FePd5 [Cm]
functional: r2SCAN meta-GGA
electronic density of states near the Fermi level (within about 0.4 eV): 0.805 states/eV per atom
spin polarization near E_F: -44.07 %
maximum spin magnetic moment on a single atom: 3.445 μB

face-centered cubic Au, Co_Au, site fraction 1/27
functional: r2SCAN+rVV10
electronic density of states near the Fermi level (within about 0.4 eV): 0.474 states/eV per atom
spin polarization near E_F: -33.60 %
net spin magnetization integrated over the cell: 2.321 μB
maximum spin magnetic moment on a single atom: 2.137 μB

TaWS4 [P-6m2], Nb substituting for Ta, 1 in 4
functional: vdW-DF-C09
electronic density of states near the Fermi level (within about 0.4 eV): 0.338 states/eV per atom

MnFe2Ni5 [C222], neutral Fe vacancy, 32-atom cell
functional: r2SCAN meta-GGA
electronic density of states near the Fermi level (within about 0.4 eV): 0.668 states/eV per atom
spin polarization near E_F: -55.50 %
net spin magnetization integrated over the cell: 48.83 μB
maximum spin magnetic moment on a single atom: 3.497 μB

C2Hf3N2Zr [Pm], V_N^{0} (next to 5 Hf and 1 Zr), 32 atoms/cell
functional: DFT-LDA
electronic density of states near the Fermi level (within about 0.4 eV): 0.234 states/eV per atom

BaMo6S8 [R-3], neutral S vacancy (4-fold site), 30-atom cell
functional: r2SCAN meta-GGA
remark: doubtful: the cells may differ in a second way, such as a distortion that only some of them made, so their differences needn't come from the stated change
electronic density of states near the Fermi level (within about 0.4 eV): 0.396 states/eV per atom

CoF4Ni [Cmmm]
functional: DFT-LDA
electronic density of states near the Fermi level (within about 0.4 eV): 0.841 states/eV per atom
spin polarization near E_F: -53.88 %
maximum spin magnetic moment on a single atom: 2.541 μB

fcc Ir
functional: DFT (PBEsol)
electronic density of states near the Fermi level (within about 0.4 eV): 0.942 states/eV per atom

Si4GeC3 [P-43m]
functional: PW91
remark: doubtful
electronic density of states near the Fermi level (within about 0.4 eV): 0.117 states/eV per atom

TaNbVN3 [P3m1], neutral N vacancy (next to 3 Nb and 3 Ta), 24-atom cell
functional: DFT (PBEsol)
electronic density of states near the Fermi level (within about 0.4 eV): 0.279 states/eV per atom

beta-Ge2Mo [I4/mmm], V_Ge^{0}, 27 atoms/cell
functional: AM05
electronic density of states near the Fermi level (within about 0.4 eV): 0.437 states/eV per atom

CoHfNiSi2 [I-4m2], V_Ni^{0}, 25 atoms/cell
functional: r2SCAN meta-GGA
electronic density of states near the Fermi level (within about 0.4 eV): 0.496 states/eV per atom
spin polarization near E_F: 6.71 %
maximum spin magnetic moment on a single atom: 0.744 μB

Se7Ta2TeW2 [P3m1], I_Se (site 5 of 7), site fraction 1/21
functional: PBE+D3(BJ)
electronic density of states near the Fermi level (within about 0.4 eV): 0.404 states/eV per atom

C6MoSi2Ti3 [C2]
functional: DFT (PBEsol)
remark: doubtful: the average over energy may be far from the value at the Fermi level itself, and can even change the other way
electronic density of states near the Fermi level (within about 0.4 eV): 0.447 states/eV per atom

STeTi, V_Ti^{0} in a sheet, +3% in-plane biaxial strain, 36-atom supercell
functional: AM05
remark: doubtful
electronic density of states near the Fermi level (within about 0.4 eV): 0.300 states/eV per atom

HfN4Nb2Ti [Pmm2], V_Ti^{0}, 32 atoms/cell
functional: DFT (PBE)
electronic density of states near the Fermi level (within about 0.4 eV): 0.374 states/eV per atom

Si4CGe3 [Amm2], neutral Ge interstitial, 32-atom cell
functional: DFT (PBEsol)
electronic density of states near the Fermi level (within about 0.4 eV): 0.145 states/eV per atom

Hf3N4Zr [Pm-3m]
functional: r2SCAN meta-GGA
electronic density of states near the Fermi level (within about 0.4 eV): 0.295 states/eV per atom

Al8CuPt3 [Cmmm], Sn_Al (next to 4 Pt), site fraction 1/16
functional: DFT (PBE)
electronic density of states near the Fermi level (within about 0.4 eV): 0.369 states/eV per atom

BCo2 [I4/mcm], C_B, C doping level: 25%
functional: DFT (PBE)
electronic density of states near the Fermi level (within about 0.4 eV): 1.026 states/eV per atom
spin polarization near E_F: -51.47 %
net spin magnetization integrated over the cell: 8.02 μB
maximum spin magnetic moment on a single atom: 1.033 μB

ZrPtSSe3 [P3m1], N substituting for S, 1 in 4
functional: rev-vdW-DF2
electronic density of states near the Fermi level (within about 0.4 eV): 0.235 states/eV per atom

HfN2Zr [I4_1/amd], V_N^{0}, 32 atoms/cell
functional: DFT (PBE)
electronic density of states near the Fermi level (within about 0.4 eV): 0.327 states/eV per atom

Hf2S [P6_3/mmc], Ta_Hf, site fraction 1/16
functional: DFT (PBE)
electronic density of states near the Fermi level (within about 0.4 eV): 0.491 states/eV per atom

GaPbTa6 [Pm-3], V_Ga^{0}, 32 atoms/cell
functional: DFT (PBE)
electronic density of states near the Fermi level (within about 0.4 eV): 1.015 states/eV per atom

Mo7N8Ti [P3m1], V_N^{0} (site 3 of 4), 32 atoms/cell
functional: DFT (PBEsol)
electronic density of states near the Fermi level (within about 0.4 eV): 0.429 states/eV per atom

CoFe7Ni6 [P4/mmm], Cu_Ni (site 2 of 3), Cu doping level: 16.7%
functional: DFT (PBEsol)
electronic density of states near the Fermi level (within about 0.4 eV): 0.960 states/eV per atom
spin polarization near E_F: -25.46 %
net spin magnetization integrated over the cell: 21.95 μB
maximum spin magnetic moment on a single atom: 2.518 μB

face-centered cubic Ag
functional: revPBE
remark: doubtful: the k-mesh, or the interpolation on it, may be too coarse
electronic density of states near the Fermi level (within about 0.4 eV): 0.307 states/eV per atom

C6Si3Ta2V [P3m1], N_C (next to 3 Si and 1 V), N doping level: 4.17%
functional: r2SCAN+D3(BJ)-ATM
electronic density of states near the Fermi level (within about 0.4 eV): 0.328 states/eV per atom
spin polarization near E_F: 32.98 %
maximum spin magnetic moment on a single atom: 1.090 μB

AlCuTi2 [Pmmm], Ti_Cu^{0}, 32 atoms/cell
functional: DFT (PBEsol)
electronic density of states near the Fermi level (within about 0.4 eV): 1.013 states/eV per atom

spinel CdFe2O4
functional: DFT (PBE)
remark: doubtful
electronic density of states near the Fermi level (within about 0.4 eV): 0.381 states/eV per atom

C2Hf3N3Nb2 [Imm2]
functional: r2SCAN meta-GGA
electronic density of states near the Fermi level (within about 0.4 eV): 0.361 states/eV per atom

Au2BiIn [P-6m2], Al_In, site fraction 1/8
functional: RPBE
remark: doubtful
electronic density of states near the Fermi level (within about 0.4 eV): 0.350 states/eV per atom